| Formula | Symmetry | Theory | Volume [Å3/atom] |
|---|---|---|---|
| Mg2ZnCdSeTe3 | Pm | GGA-PBEsol | 30.3 |